Calculated properties

Q: What does PBEsol give for Fe3 Ni1 (R-3m, no. 166)?
A: The theoretical band gap Eg is 0.00 eV.

Q: What does PBEsol give for Cu2Ag7 (P-31m)?
A: The theoretical band gap Eg is 0.00 eV.

Q: What does HSE06 give for Ni4 Sb1 Sn1 (P4mm, no. 99) ([001], [110] shear strain component = +1.5%)?
A: The theoretical band gap Eg is 0.00 eV.

Task: estimate the r2SCAN result for As4 Ge1 Sn1 Zn2 (I-42m, no. 121) (remark: doubtful: the gap is so narrow that the bands may be crossed or inverted).
Answer: theoretical band gap Eg 0.03 eV